orthorhombic Rh6Y3Si5 (Pmmn)
functional: r2SCAN
Bader volume averaged over Y sites: 14.5 Å3
Bader volume averaged over Rh sites: 19.6 Å3
Bader volume averaged over Si sites: 14.7 Å3

orthorhombic Ga2Y5Sb2 (Cmce)
functional: r2SCAN+rVV10
density of states at the Fermi energy: 0.34 per eV per atom